First-principles data

non-crystalline In-Zn oxide of metal composition In:Zn = 1:5, Zn atom (bonded to 4 O at 1.94 to 2.01 Å) (the lower in coupling of 2 such), no defects, quench #6
functional: LAK on r2SCAN geometries
remark: such values missed their lab check; a learned potential made the glass; the sign means little, as η is near 1
⁶⁷Zn quadrupolar coupling constant C_Q: -12.5 MHz

non-crystalline Ga-Zn oxide of metal composition Ga:Zn = 1:5, Zn atom (bonded to 4 O; 2.99 Å from the defect) at an O vacancy (charge +2; the missing O was bonded to 1 Ga and 2 Zn; nearest metals Zn at 2.0 Å, Zn at 2.7 Å, Ga at 2.7 Å, Zn at 2.8 Å and Zn at 3.0 Å)
functional: LAK on r2SCAN geometries
remark: such values missed their lab check; a learned potential made the glass; includes a lasting rearrangement of the glass; the sign means little, as η is near 1
⁶⁷Zn quadrupolar coupling constant C_Q: -11.2 MHz